First-principles data

At the r2SCAN level, an atomically thin sheet of CPH6F shows a thickness excluding van der Waals radii of 2.543 angstrom, a unit-cell parameter a of 5.249 angstrom and an average nearest-neighbor distance at the 3-coordinate P site of 1.443 angstrom.